First-principles data

We ran DFT-r2SCAN on Ga at the Σ5 (210)/[001] symmetric tilt GB in body-centred cubic Mo (on the Mo site under the strongest compression, 1 solute/0.89 nm²) (remark: this method missed its lab check) and found that its segregation energy from a substitutional site in bulk Mo (negative if bound) is -0.39 eV.